First-principles data

H-covered Si(110), reaction SiCl2(g) + H* → SiHCl2* (insertion in a surface bond) at a surface Si atom, 1.25 nm² cell / transition-state theory on r²SCAN+rVV10 (remark: not checked against measurements) / log10 of the rate in s⁻¹ per unoccupied site for gas-phase reactant at 1 Torr crossing the barrier at 400 °C: 0.4 / log10 of the rate in s⁻¹ per unoccupied site for gas-phase reactant at 1 Torr crossing the barrier at 600 °C: 0.7 / log10 of the rate in s⁻¹ per unoccupied site for gas-phase reactant at 1 Torr crossing the barrier at 800 °C: 0.9 / log10 of the rate in s⁻¹ per unoccupied site for gas-phase reactant at 1 Torr crossing the barrier at 1000 °C: 1.1 / log k (base 10, s⁻¹) referenced to the adsorbed state, T = 400 °C: 8.0 / log k (base 10, s⁻¹) referenced to the adsorbed state, T = 600 °C: 9.0
amorphous SiO2 with 1.4 free OH per nm², ligand transfer O* + SF4 → O-SF3* + F*, which hands F to a top Si atom (originally bonded to 4 O), 1.45 nm² cell / transition-state theory on HSE06-D3(BJ)//r²SCAN+rVV10 (remark: not checked against measurements; one patch of a glass that a learned potential made; the site is in a strained three-membered ring; the surface is metastable, as it has a lower form) / base-10 logarithm of the forward rate per unoccupied site in s⁻¹, from the gas at 1 Torr, 150 °C: -3.4 / base-10 logarithm of the forward rate per unoccupied site in s⁻¹, from the gas at 1 Torr, 250 °C: -2.7 / base-10 logarithm of the forward rate per unoccupied site in s⁻¹, from the gas at 1 Torr, 350 °C: -2.2 / common logarithm of the elementary-step rate constant in s⁻¹ at 150 °C, referenced to the adsorbed state: 3.1 / common logarithm of the elementary-step rate constant in s⁻¹ at 250 °C, referenced to the adsorbed state: 4.6 / common logarithm of the elementary-step rate constant in s⁻¹ at 350 °C, referenced to the adsorbed state: 5.7